We ran HSE06 ΔSCF on r2SCAN+rVV10 geometries on a C atom (in a molecule with no bond to the surface; bonded to 3 H and N; one of 4 alike) of intact adsorbed W(NtBu)2(NMe2)2 on β-Si3N4(0001) with 6.0 NH2 and 6.0 NH per nm² (coverage 0.67 per nm²) (remark: its lab check passed, but had no case like this) and found that its E_B(C 1s) (adsorbate-free surface E_vac = 0, calibrated to one experimental line) is 289.98 eV. When a Ga atom (bonded to 6 O; 3.85 Å from the defect) at an O vacancy holding two H (charge 0; as two H on metals; the missing O was bonded to 1 In, 1 Ga and 1 Zn; nearest metals Ga at 1.7 Å, Zn at 2.1 Å, In at 2.3 Å, Ga at 3.3 Å and Ga at 3.7 Å) in a-In–Ga–Zn–O with cation ratio In:Ga:Zn = 1:4:1 is calculated with DFT (r2SCAN) (remark: such values missed their lab check; a learned potential made the glass), the ⁷¹Ga quadrupolar coupling constant C_Q is -26.2 MHz and the asymmetry parameter η of the electric field gradient tensor is 0.12. We ran RPBE//r2SCAN+rVV10 on the etch step (*O)2SiF2 + Cl2(g) → (*O)SiClF2 + *OCl (Cl2 breaking the Si-O back bond; once the site has reacted with 1 HF) on amorphous SiO2 with 4.1×10¹⁴ F atoms/cm² (at a site where one Si atom starts bonded to F at 1.56, F at 1.57, O at 1.60, O at 1.60 Å, 1.45 nm² cell) (remark: not checked against measurements; one patch of a glass that a learned potential made; one site of one small amorphous model; the surface is metastable, as it has a lower form) and found that its adsorption energy before reaction (negative if bound) is 0.25 eV, its ΔE from the separated reactants to the product is 2.13 eV and its reaction energy relative to the separated reactants, at the most favorable site found is 1.42 eV. When a defect pair of B on the Al site and S on the N site in wurtzite aluminum nitride (charge +1, atom: Al with 3 N at 1.85 Å and 1 S at 2.26 Å, 2.3 Å from the defect) is calculated with r2SCAN ΔSCF (remark: such values missed their lab check, which had only other elements), the Al 2p XPS chemical shift relative to the defect-free host is 0.60 eV, the initial-state contribution to the Al 2p core-level shift relative to the perfect crystal is 0.69 eV and the final-state contribution to the Al 2p core-level shift relative to the perfect crystal is -0.09 eV. We ran r2SCAN+rVV10 on the reaction Zn* + 2 F* + 2 N2H4(g) → Zn vacancy + ZnF2(N2H4)2(g) at a top Zn atom (originally bonded to 5 F) on ZnF2(110) surface (1.65 nm² cell) (remark: not checked against measurements) and found that its net reaction energy per atom removed is 1.78 eV. We ran ωB97X-D3(BJ) on the transition state of the gas-phase ligand metathesis of ReF6 with BH3 yielding ReHF5 and BH2F (doublet path, step 1 of 2) and found that its length of the Re–F bond that is cleaved in the reaction is 1.91 Å, its Mayer bond index of the Re-F bond that the reaction cleaves is 0.76, its length of the B–H bond that is cleaved in the reaction is 1.21 Å, its Mayer bond index of the B-H bond that the reaction cleaves is 0.87, its r(Re–H) for the bond made in the reaction is 2.58 Å and its bond order (Mayer) of the Re–H bond formed on going from reactants to products is 0.11. When an O vacancy near the interface of amorphous HfO2 on single-layer WSe2 (3.2 Å into the amorphous HfO2 from interface 1, at a site bonded to 3 Hf) is calculated with r2SCAN+rVV10 (remark: one site in one model; a nearby site is lower; a lower state of another sort isn't counted; the defect moves or rebonds away from this site; a lower structure may be missing; the same calculation in HSE06 missed its lab check), the thermodynamic charge transition level ε(+2/+1) relative to the valence band maximum of monolayer WSe2 is 1.12 eV. When a free-standing HfO2 slab (parent phase: monoclinic P21/c, orientation: (001), cation layers: 6) (2×1 cell, bare, doped with 1 Ca for Hf and 1 O vacancy per 53 Å² cell, dopants in the middle layers) is calculated with PBEsol on r2SCAN+rVV10 geometries (remark: not checked against measurements), the energy of solution per Ca ion, rock-salt CaO taken up, monoclinic HfO2 given off is 1.585 eV per Ca and the magnitude of the doping-induced change in the vacuum-level step is 0.27 eV. When a surface Ti atom (bonded to 5 N, and to N of the adsorbate; 0.1 Å below the adsorbate-free surface's top heavy atom) beside intact adsorbed MeNH2 on TiN(100) (clean surface) (coverage 0.86 per nm²) is calculated with PBEsol ΔSCF on r2SCAN+rVV10 geometries (remark: its lab check passed, but had no case like this), the Ti 2p3/2 CLS relative to the substrate component is 0.11 eV. We ran r2SCAN + T-matrix and Boltzmann transport on Fe on the Ga site in zinc-blende gallium antimonide in F-43m, cubic (charge -1, 4 unpaired electrons, no free-carrier scattering) (remark: this method missed its lab check on dopants that give free carriers; the defect's scattering is probably a little low; leaves out scattering by the defect's spin or reorientation) and found that its defect concentration n_d that lowers κ_L by 10% at 300 K is 1.5e+19 per cm³ and its defect concentration n_d that lowers κ_L by 50% at 300 K is 2.4e+20 per cm³. When NaCl-type Zn0.67Mg0.33O with Ca substituting 8.33% of the cations (stress-free, one quasi-random Zn28Mg16Ca4O48 cell) is calculated with DFT (r2SCAN) (remark: the same calculation in r2SCAN+rVV10 missed its lab check), the relative energy with respect to the wurtzite phase is 29.6 meV per formula unit. When the transformation of H2O plus Zr(OH)(OSiH3)3 into SiH3(OH) plus Zr(OH)2(OSiH3)2 under aqueous conditions (undissociated molecules at 1 mol/L in pure water, no explicit solvent) is calculated with ωB97M-V/SMD//B3LYP-D4 (remark: checked against only a few measurements), the free energy of reaction ΔG_r (T = 25 °C) is 18.8 kJ mol⁻¹ and the ΔE_rxn (electronic) is 31.9 kJ mol⁻¹. We ran r2SCAN-D4/SMD//B3LYP-D4 on Si–N bond cleavage in Si(NHSiH3)F2-NHSiH3 (a silicon nitride cluster model) by OH⁻ with N(CH3)4⁺ in aqueous solution (3 further explicit waters, etchant at 1 mol/L, its parts already together, associative path) (remark: this method missed its lab check; in ωB97M-V/SMD it lies below a neighboring minimum, so is no barrier from that side; the vibrations don't confirm a saddle) and found that its relative Gibbs energy of TS1 (Si-O bond forming and H transfer, 25 °C, separated reactants taken as zero) is 21.4 kJ mol⁻¹. When HCOOH on CO/Ir(211) at a precoverage of 9.1 CO/nm² (1.09 nm² cell) is calculated with optB88-vdW//rev-vdW-DF2 (remark: the same calculation in rev-vdW-DF2 missed its lab check on clean surfaces), the binding energy to the surface (negative if bound) is -0.68 eV and the E_ads − E_ads(clean surface), positive if weaker is 0.44 eV. We ran r2SCAN on HSE06 geometries on a defect pair of La on the Hf site and Ta on the Hf site in orthorhombic hafnium oxide (HfO2) in Pca21, orthorhombic (charge -3, spin 1/2, about C1 symmetry, nucleus: La with 8 O at 2.23 to 2.57 Å, part of the defect, 3.59 Å from the atom with the most spin) (remark: the electron may be partly the host's own) and found that its spin-up minus spin-down electron count in the atom's Voronoi cell is 0.002 electrons. We ran HSE06 on r2SCAN geometries on an O atom (bonded to 3 In and 1 Ga; 3.91 Å from the defect) at interstitial H (charge -1; as H on metal; nearest metals In at 1.9 Å, In at 1.9 Å, In at 2.4 Å, In at 3.1 Å and In at 3.2 Å) in amorphous In-Ga mixed oxide with a molar In-to-Ga ratio of 3:1 (remark: such values missed their lab check; a learned potential made the glass; usually not the lowest form at this charge) and found that its ¹⁷O quadrupolar coupling constant C_Q is 1.99 MHz. When a single Au adatom at an A step (with a square microfacet) of Ru(0001) is calculated with RPBE (remark: the same calculation in r2SCAN+rVV10 missed its lab check on barriers), the E_d on the upper terrace (hop mechanism) is 0.096 eV, the activation energy for adatom hopping along the foot of the step is 0.336 eV, the barrier for adatom descent by rolling over the step edge, from the upper-edge site is 0.176 eV and the Ehrlich–Schwoebel barrier for hopping (step-descent saddle energy minus terrace saddle energy) is 0.008 eV. We ran DD-RSH-CAM on Pb on Nb's site in B-Nb2O5 in C2/c (remark: this method missed its lab check) and found that its maximum stable charge state is 1 e and its lowest stable charge state q is -3 e. When a freestanding anatase (I41/amd) TiO2 (101) slab with 6 cation layers (2×1 cell, bare, doped with 2 Nd for Ti and 1 O vacancy per 39 Å² cell, dopants in the outermost cation layer) is calculated with r2SCAN on r2SCAN+rVV10 geometries (remark: the same calculation in r2SCAN+rVV10 missed its lab check), the ΔE_seg from the slab center, negative if favorable is -0.175 eV per Nd. When SiH3N(CH3)2 adsorbed on Si-terminated MnP-type RhSi(011) (axes b < a < c) precovered with 3.8 N(CH3)2 per nm² (1.58 nm² cell) is calculated with rev-vdW-DF2 (remark: an adsorbed state may be short-lived; it may split as it lands), the sum of net atomic Bader charges over the adsorbate is -0.01 e, the adsorption-induced work function change is 0.04 eV and the highest harmonic vibrational frequency of the adsorbate is 3006 1/cm. When the band of the antisymmetric Si-H stretch of SiH3 bonded to Si (2 modes per cell) at the reacting site after the step SiH3Cl(g) → SiH3* + Cl* (at the two atoms of one dimer (bare Si and bare Si)) on otherwise H-covered Si(001)-2×1 (2.4 nm² cell) is calculated with rev-vdW-DF2 (remark: the product may have lower forms), the ⟨d⟩ of the stretching bonds is 1.496 Å. We ran rev-vdW-DF2 on OH on the Al/Co-terminated (110) surface of CoAl at an initial AlCl coverage of 6.6 nm⁻² (0.91 nm² cell) (remark: this method missed its lab check on clean surfaces) and found that its energy of formation from H2O(g) and H2(g) is -0.68 eV and its E_ads − E_ads(clean surface), positive if weaker is 0.19 eV. We ran hybrid DFT (HSE06) on an O vacancy with added NH near the interface of amorphous HfO2 on amorphous Al2O3 (0.1 Å into the amorphous Al2O3 from interface 1) (remark: one site in one model; the passivant doesn't stay bonded at the defect) and found that its net spin moment of the cell at charge +6 is 0.00 μ_B. When Se on the O site in ferroelectric lithium niobate (with the pure elements as reservoirs) is calculated with hybrid DFT (HSE06) (remark: not checked against measurements), the defect formation energy E^f for a mid-gap Fermi level is 4.53 eV, the thermodynamically stable charge state at E_F = E_VBM + E_g/2 is 2 e, the formation energy (charge +4, Fermi level at VBM) is -5.58 eV, the formation energy (charge +2, Fermi level at VBM) is -0.60 eV and the formation energy (charge 0, Fermi level at VBM) is 5.41 eV.